First-principles data

La3PbN2 [I4/mmm]
functional: M06-SX
theoretical VBM–CBM gap: 0.00 eV

KMoBr6 [R-3m]
functional: AM05
theoretical VBM–CBM gap: 0.00 eV